A neutral B monovacancy (V_B) (site 1 of 2) in BN (#187) (48 atoms per supercell) was studied in rev-vdW-DF2, where its mean outward relaxation of the nearest neighbours around the defect equals 0.071 Å and its max. displacement of host atoms equals 0.071 Å. Li8H6O6BrCl (#6) was studied in SevenNet-0 (machine-learned potential), where its cell volume per atom equals 12 A^3/atom.